PBEsol predicts that the (10-10) surface of Co2AuCuSn4 [P-3m1] (3.5 Å film) has a work function Φ of 4.45 eV.

optB86b-vdW gives a Cu2V(10-10) slab [P6/mmm] (slab thickness = 7.2 Å) a work function Φ of 5.17 eV.

HSE06 gives a Zn3AgRh2(010) slab [Cmmm] (slab thickness = 19.0 Å) a work function Φ of 4.54 eV.

r2SCAN gives an Al6Ni5Ru(010) slab [Cmmm] (slab thickness = 18.4 Å) a work function Φ of 4.90 eV.